Computed values

According to r2SCAN, of the electrons alone, at long wavelengths, LuAgCdSe3 (lutetium silver cadmium selenide) in Imm2, no. 44 has a n_max − n_min of 0.078 and a refraction index of 2.975.
At the r2SCAN, of the electrons alone, at long wavelengths level, La2CdS4 (lanthanum cadmium sulfide) in I-42d, no. 122 shows a n_max − n_min of 0.070 and a refraction index of 2.720.
According to r2SCAN, of the electrons alone, at long wavelengths, LiScSe2 (lithium scandium selenide) in Fd-3m, no. 227 has a n_max − n_min of 0.000 and a refraction index of 2.691.
According to r2SCAN, of the electrons alone, at long wavelengths, cotunnite-type lead(II) bromide has a n_max − n_min of 0.105 and a refraction index of 2.358. As measured, PbBr2 (Pnma) has a refractive index of 2.53 (white light).